Computed values

Zr3NbMg2C2 (P3m1)
functional: WC
electronic density of states near the Fermi level (within about 0.2 eV): 0.888 states/eV per atom

W2MoSe6 (P-6m2), at 1 GPa
functional: r2SCAN+D3(BJ)
calculated minimum vertical band gap: 1.380 eV

BiNiO3 (R3c)
functional: vdW-DF3-opt2
cell volume per atom: 11 A^3/atom

Ta2Au2C (R-3m)
functional: LDA
electronic density of states near the Fermi level (within about 0.2 eV): 0.500 states/eV per atom

PdNiSn2 (P4mm)
functional: LDA
calculated band gap: 0.0 eV

CaPdGa2Ge (I4mm)
functional: GAM
cell volume per atom: 20 A^3/atom

TiMnCoSn (F-43m)
functional: LDA
electronic density of states near the Fermi level (within about 0.2 eV): 0.298 states/eV per atom
mean carrier speed at the Fermi energy: 1.565 10⁵ m/s

CoPtAg2Al4 (P4mm)
functional: LDA
electronic density of states near the Fermi level (within about 0.2 eV): 0.420 states/eV per atom
spin polarization ratio near the Fermi energy: -8.85 %
largest local spin magnetic moment μ_spin: 0.273 μ_B
MAE (positive for easy axis): -0.001 meV atom⁻¹
magnetocrystalline anisotropy constant K (K > 0 for an easy axis): -0.009 MJ/m³
orbital magnetic moment μL of the most magnetic species: 0.013 μ_B

Sr2HgSn (Fm-3m)
functional: B3PW91
calculated band gap: 1.0 eV

Sc4CGa2 (I4/mmm)
functional: r²SCAN
density: 4.066 g/cc
mean nearest-neighbour distance: 2.395 Å
lattice constant a: 4.478 Å
length of lattice vector c: 13.50 Å
d_avg (Sc site to first-shell neighbours): 2.244 Å

BeMg2SSe2 (Imm2)
functional: LMBJ
average electron effective mass: 0.53 mₑ

Fe7Sn (I4/mmm)
functional: r²SCAN
ΔEf: 0.0 eV per atom

CdHg2SSe2 (Imm2)
functional: Stillinger-Weber (force field)
cell volume per atom: 27 A^3/atom

GeSc2Te4 (I-4)
functional: WC
orientationally averaged effective hole mass (harmonic average): 0.679 mₑ

VCrIr6 (P4/mmm)
functional: SevenNet-l3i5 (machine-learned potential)
G_VRH: 168.7 GPa
Hill Young's modulus EH: 431.6 GPa
elastic tensor component C11: 585.7 GPa
elastic tensor component C12: 141.8 GPa
elastic tensor component C13: 250.0 GPa
elastic tensor component C33: 481.8 GPa

MnCo2B4 (Immm)
functional: GGA-PBEsol
polycrystalline longitudinal elastic wave velocity vl: 8.794 km/s
shear sound speed (polycrystalline): 4.917 km/s
Debye temperature derived from elastic moduli: 833.9 K

Fe4IrAl5 (P4/mmm)
functional: PBEsol+DMFT
largest persistent d-electron local moment in the paramagnet: 0.610 μ_B
max. instantaneous d moment: 1.732 μ_B
effective mass enhancement: 1.662

Pd4PtSe (C2/m), fixed Pd4PtTe cell
functional: GGA-PBEsol
mean nearest-neighbour distance: 2.727 Å
average distance from the Se site to its 12 nearest neighbors: 2.815 Å

MgNi8 (I4/mmm)
functional: MACE-MPA-0 (machine-learned potential)
ΔEf: 0.0 eV per atom

Sr3MnO (Pm-3m)
functional: r2SCAN+rVV10
remark: doubtful
spin polarization ratio near the Fermi energy: 43.95 %

Rb2LaBiS4 (P2/m)
functional: GGA-PBEsol
calculated minimum vertical band gap: 2.132 eV

Mn3PtN (P-4m2)
functional: r²SCAN
ΔEf: -0.7 eV per atom

Ta6W (C2/m)
functional: EAM (force field)
cell volume per atom: 18 A^3/atom

Hg4AgAl3 (P4/mmm)
functional: r²SCAN
cell volume per atom: 20 A^3/atom

WCrNi6 (Pmm2), -2% uniaxial strain along [010]
functional: SevenNet-0 (machine-learned potential)
energy relative to the unstrained structure: 3.613 meV atom⁻¹
uniaxial tensile stress (negative in compression): -5.060 GPa

IrPt2AgAl4 (Pmmm)
functional: HSE
ΔEf: -0.8 eV per atom

VW3S4Te4 (Pm)
functional: PET-OMat-S (machine-learned potential)
remark: doubtful: it includes the strain energy of another functional's geometry
ΔEf: -0.4 eV per atom

MgHfN2 (I41/amd)
functional: LAK
calculated minimum vertical band gap: 1.530 eV

CGe2Si5 (Pmm2)
functional: PET-OMAD-S (machine-learned potential)
cell volume per atom: 18 A^3/atom

Cu2Te3 (R-3m)
functional: r2SCAN+D3(BJ)
electronic density of states near the Fermi level (within about 0.2 eV): 0.553 states/eV per atom

GdCoPbSi2 (Aem2)
functional: BEEF-vdW
magnetic moment: 1.4 μB per atom

cinnabar-type HgSe
functional: r2SCAN+D3(BJ)
lattice constant a: 4.320 Å
length of lattice vector c: 9.814 Å
density: 8.780 g/cc
mean nearest-neighbour distance: 2.527 Å
distance from mercury to the closest atom in its first coordination shell: 2.527 Å
distance from Hg to its farthest first-shell neighbor: 2.527 Å
observed: HgSe (F-43m): density = 8.25 g/cm³ (300 K)